First-principles data

The band of the twist of CH2 bonded to two C (the lower in wavenumber of 2 such; one mode per cell) at the reacting site after the step Ru(chd)(CO)3 → Ru(chd)(CO)2* + CO (chd = 1,3-cyclohexadiene) on α-cristobalite SiO₂(101) surface with 4.9 single silanol groups per nm² (simulation cell of 1.6 nm²) was studied in rev-vdW-DF2 (remark: not checked against measurements; the product may have lower forms), where its out-of-plane IR intensity per cell equals 4.6 km/mol.
Within rev-vdW-DF2//r²SCAN+rVV10, the reaction O-H* + SiH(NMe2)3 → O-SiH(NMe2)2* + HNMe2 (first ligand exchange) on hydroxylated monoclinic HfO₂ (001) with a bridging OH density of 7.6 nm⁻² (simulation cell of area 1.06 nm²) (remark: r2SCAN+rVV10 missed its lab check on barriers; the path ends above the lowest product, and the step's own rise may be far lower) is found to have a maximum rise in energy from any state to a later one on the full reaction and desorption profile of 1.31 eV.